Formula	Space group	Case	Method	Remark	Result
SiO2(101) (α-cristobalite, single SiOH: 4.9 nm⁻²)	-	O atom (in C6H20HfN3O3Sn; bonded to H, Sn and Hf) of the adsorbed product of the step Sn-O-H* + Hf(NMe2)4 → Sn-O-Hf(NMe2)3* + HNMe2 (earlier: SnCl4 binds at O-H and loses Cl as HCl, then H2O replaces the grafted group's Cl with OH, releasing HCl (three times)), adsorption density 0.61 nm⁻²	r²SCAN on r²SCAN+rVV10 geometries	the product may have lower forms	ground-state Bader charge of O -1.32 e; Bader charge on core-ionised O, counting the hole's positive charge -0.81 e; adsorbate's uptake of Bader electrons in response to core ionisation (overstates the charge transfer) 0.12
hydroxylated α-Al2O3(0001) (15.3 bridging OH/nm²)	-	O atom (bonded to Mo; accepting an H bond from O) of intact adsorbed MoOCl4, adsorption density 0.73 nm⁻²	r²SCAN on r²SCAN+rVV10 geometries	a bond of the surface opens	ground-state Bader charge of O -0.72 e
anatase (TiO2)	-	magnesium substitutional on titanium (Mg_Ti), charge 0, atom: O with 1 O at 1.51 Å and 2 Ti at 1.96 to 2.03 Å, 2.5 Å from the defect	r²SCAN	metastable, as the same atoms form a lower defect	ground-state Bader charge of O -0.66 e; defect-induced change in the Bader charge on oxygen 0.50 e
amorphous InGaZnO4 with 6.9 OH per nm²	-	surface O atom (bonded to H and In, and to Al of the adsorbate; 0.2 Å above the adsorbate-free surface's top heavy atom) beside intact adsorbed AlMe2Cl, coverage 0.86 per nm²	r²SCAN on r²SCAN+rVV10 geometries	one small patch, and a learned potential made the glass; the surface is metastable, as it has a lower form; a bond of the surface opens	ground-state Bader charge of O -1.44 e; Bader charge on core-ionised O, counting the hole's positive charge -1.04 e
amorphous HfO2 with 6.7 F per nm²	-	O atom (in ClMoO2; bonded to Mo, and to Hf of the surface; one of 2 alike) of reacted MoO2Cl2 (split into ClMoO2 (on Hf and O) and Cl (on Hf)), coverage 0.84 per nm²	r²SCAN on r²SCAN+rVV10 geometries	one small patch, and a learned potential made the glass; the surface is metastable, as it has a lower form; other products may be lower	ground-state Bader charge of O -0.93 e; Bader charge on core-ionised O, counting the hole's positive charge -0.61 e; adsorbate's uptake of Bader electrons in response to core ionisation (overstates the charge transfer) 0.32
bixbyite In2O3	Ia-3	gallium–vacancy complex (Ga_In–V_In), q = -3, In sites with In–O = 2.18 Å (×6) and In–O = 2.13–2.23 Å (×6), respectively	r²SCAN	-	O Bader charge (one atom, 1.2 Å from the defect center) -1.27 e; mean Bader charge per atom for 2 O atoms lying 2.5 Å from the defect center -1.30 e; In Bader charge (one atom, 2.6 Å from the defect center) 1.94 e; O Bader charge (one atom, 2.9 Å from the defect center) -1.26 e; In Bader charge (one atom, 3.0 Å from the defect center) 1.94 e; mean Bader charge per atom for 2 O atoms lying 3.1 Å from the defect center -1.28 e
TiN(111) with a complete O monolayer at the would-be N positions and 1/3 ML of H bound to O	-	surface O atom (bonded to 3 Ti, and to Hf of the adsorbate; level with the adsorbate-free surface's top heavy atom) beside the adsorbed product of the step O-H* + Hf(NMe2)4 → O-Hf(NMe2)3* + HNMe2, adsorption density 1.08 nm⁻²	r²SCAN on r²SCAN+rVV10 geometries	an idealized termination; the product may have lower forms	ground-state Bader charge of O -1.36 e; Bader charge on core-ionised O, counting the hole's positive charge -0.85 e
Mo(110)-(2×1) with 0.5 ML of O in threefold hollow sites	-	O atom (bonded to C, and to 2 Mo of the surface) of intact adsorbed HCOOH, adsorption density 0.89 nm⁻²	r²SCAN on r²SCAN+rVV10 geometries	at best metastable, as a reacted form is lower	ground-state Bader charge of O -1.26 e; Bader charge on core-ionised O, counting the hole's positive charge -0.78 e; adsorbate's uptake of Bader electrons in response to core ionisation (overstates the charge transfer) 0.65
Ru(0001) with a quarter monolayer of atomic oxygen adsorbed at hcp hollows in a (2×2) arrangement	-	surface O atom (bonded to 2 Ru, and to C of the adsorbate; 0.6 Å above the adsorbate-free surface's top heavy atom) beside intact adsorbed benzaldehyde, adsorption density 0.99 nm⁻²	r²SCAN on r²SCAN+rVV10 geometries	a bond of the surface opens	ground-state Bader charge of O -1.01 e; Bader charge on core-ionised O, counting the hole's positive charge -0.69 e
beta-Ga2O3	C2/m	C on O's site, charge -2, on the O site with 4 Ga at 1.87 to 2.07 Å, atom: O with 4 Ga at 1.81 to 2.32 Å, 2.8 Å from the defect	r²SCAN	-	ground-state Bader charge of O -1.32 e; defect-induced change in the Bader charge on oxygen -0.01 e
pristine GaAs(110)	-	O atom (in O2; bonded to O, and to As and Ga of the surface) of reacted O3 (split into O2 (on As and Ga) and O (on Ga)), adsorption density 0.74 nm⁻²	r²SCAN on r²SCAN+rVV10 geometries	other products may be lower; less sure, as electrons probably drifted into a level that the hole pulls down	Bader charge on core-ionised O, counting the hole's positive charge -0.46 e; adsorbate's uptake of Bader electrons in response to core ionisation (overstates the charge transfer) 0.69
hydroxylated (0001) slab of wurtzite ZnO (bridging OH: 5.6 nm⁻²)	-	surface O atom (bonded to 2 Zn, and to In of the adsorbate; 0.2 Å above the adsorbate-free surface's top heavy atom) beside the adsorbed product of the step O-InMe2* + H2O → O-InMe(OH)* + CH4 (earlier: InMe3 binds at O-H and loses Me as CH4), adsorption density 0.92 nm⁻²	r²SCAN on r²SCAN+rVV10 geometries	the slab has an unscreened polarization field; the product may have lower forms	ground-state Bader charge of O -1.26 e; Bader charge on core-ionised O, counting the hole's positive charge -0.79 e
HfSiO4	I4_1/amd	fluorine–vacancy complex (F_O–V_O), charge +1, atom: O with 1 Si at 1.65 Å and 2 Hf at 2.12 to 2.24 Å, 2.4 Å from the defect	r²SCAN	-	ground-state Bader charge of O -1.49 e; defect-induced change in the Bader charge on oxygen -0.01 e
amorphous Ta2O5 between TiN(001) electrodes	-	O atom (bonded to 2 Ta at 1.93 to 2.17 Å and 1 Ti at 2.21 Å; 2.2 Å into the amorphous Ta2O5 from the electrode's outer plane) in a stack	r²SCAN	one small model of the interface	ground-state Bader charge of O -1.29 e; number of electrons gained by the core-ionized atom in bands within ~1 eV of E_F 0.00
tetragonal TiSrO3	I4/mcm	vacancy–vacancy complex (V_O–V_Ti), charge -2, on the O site with 2 Ti at 1.96 Å and 4 Sr at 2.67 to 2.85 Å	r²SCAN	-	O Bader charge (one atom, 4.8 Å from the defect center) -1.26 e; Ti Bader charge (one atom, 4.9 Å from the defect center) 2.25 e
clean Ir(111) surface	-	O atom (bonded to Ru) of intact adsorbed RuO4, adsorption density 0.98 nm⁻²	r²SCAN on r²SCAN+rVV10 geometries	at best metastable, as a reacted form is lower	ground-state Bader charge of O -0.56 e; Bader charge on core-ionised O, counting the hole's positive charge -0.48 e; adsorbate's uptake of Bader electrons in response to core ionisation (overstates the charge transfer) 0.96
TiN(001)/m-HfO2(010)/TiN(001) (+3.7 O/nm²)	-	O atom (bonded to 4 Hf at 2.05 to 2.22 Å; 2.6 Å from the defect's centre; 4.5 Å into the monoclinic HfO2(010) from the electrode's outer plane) at interstitial O (2.0 Å into the monoclinic HfO2(010) from the electrode's outer plane) in a stack	r²SCAN	one small model of the interface; includes a wider rearrangement of the stack	ground-state Bader charge of O -1.38 e; number of electrons gained by the core-ionized atom in bands within ~1 eV of E_F 0.00
monoclinic ZrO2	P21/c	interstitial O next to interstitial O, charge -2, atom: O with 3 Zr at 2.08 to 2.28 Å and 4 O at 2.40 to 2.62 Å, 2.4 Å from the defect	r²SCAN	-	ground-state Bader charge of O -1.29 e; defect-induced change in the Bader charge on oxygen 0.01 e
MIM capacitor with TiN(001) electrodes, amorphous HfO2 and amorphous SiO2 dielectrics and 1.7 added O per nm²	-	added O atom (bonded to 1 Ti at 1.70 Å and 1 Si at 1.81 Å with an angle of 160°; 2.0 Å into the amorphous SiO2 from the electrode's outer plane) at interstitial O (2.0 Å into the amorphous SiO2 from the electrode's outer plane) in a stack	r²SCAN	one small model of the interface	ground-state Bader charge of O -1.18 e; number of electrons gained by the core-ionized atom in bands within ~1 eV of E_F -0.01
pristine AlN(10-10)	-	O atom (in C2H5O; bonded to C, and to Al of the surface) of reacted EtOH (split into C2H5O (on Al) and H (on N)), adsorption density 1.08 nm⁻²	r²SCAN on r²SCAN+rVV10 geometries	other products may be lower	ground-state Bader charge of O -1.41 e; Bader charge on core-ionised O, counting the hole's positive charge -0.78 e; adsorbate's uptake of Bader electrons in response to core ionisation (overstates the charge transfer) 0.16
hexagonal La2O3	P-3m1	Si on La's site next to a vacancy of La, charge -2	r²SCAN	-	O Bader charge (one atom, 4.3 Å from the defect center) -1.40 e; O Bader charge (one atom, 4.4 Å from the defect center) -1.40 e; O Bader charge (one atom, 4.6 Å from the defect center) -1.42 e; O Bader charge (one atom, 4.8 Å from the defect center) -1.37 e; O Bader charge (one atom, 5.2 Å from the defect center) -1.40 e; La Bader charge (one atom, 5.9 Å from the defect center) 2.07 e
Si0.5Ge0.5(100)-(2×1), with one H on each dimer atom	-	O atom (in C2H2F3O2; bonded to C, and to Si of the surface) of reacted CF3COOH (turned into C2H2F3O2 (with H from the slab, on Si)), coverage 0.82 per nm²	r²SCAN on r²SCAN+rVV10 geometries	one random arrangement of the alloy; other products may be lower	ground-state Bader charge of O -1.39 e; Bader charge on core-ionised O, counting the hole's positive charge -0.81 e; adsorbate's uptake of Bader electrons in response to core ionisation (overstates the charge transfer) 0.21
ordered Hf0.5Zr0.5O2	Pc	vacancy on the zirconium sublattice (V_Zr), polar orthorhombic phase, Hf and Zr in alternate (001) planes, charge -2, atom: O with 1 O at 1.49 Å, 1 Zr at 2.13 Å and 2 Hf at 2.22 to 2.80 Å, 2.1 Å from the defect	r²SCAN	-	ground-state Bader charge of O -0.77 e; defect-induced change in the Bader charge on oxygen 0.55 e
hydroxylated MgO(111) surface with 13.1 bridging OH groups per nm²	-	surface O atom (bonded to 3 Mg, and to Hf of the adsorbate; 0.1 Å above the adsorbate-free surface's top heavy atom) beside the adsorbed product of the step O-H* + Hf(NMe2)4 → O-Hf(NMe2)3* + HNMe2, adsorption density 1.09 nm⁻²	r²SCAN on r²SCAN+rVV10 geometries	the product may have lower forms	ground-state Bader charge of O -1.46 e; Bader charge on core-ionised O, counting the hole's positive charge -0.84 e